crystal  system  functional  remark  quadrupole coupling C_Q of ⁶⁷Zn [MHz]
amorphous-phase InGaZnO$_{4}$  Zn atom (bonded to 5 O; 2.51 Å from the defect) at interstitial H (charge +1; as a hydroxyl; nearest metals Ga at 2.4 Å, Zn at 2.5 Å, Zn at 2.7 Å, Zn at 2.8 Å and Ga at 3.0 Å)  LAK on r2SCAN geometries  such values missed their lab check; a learned potential made the glass  28.4